{"formula": "PtNi3Si5", "sg": "P3m1", "xc": "r2SCAN+rVV10", "D(E) averaged from about 0.4 eV below to about 0.4 eV above E_F [states/eV per atom]": 0.274}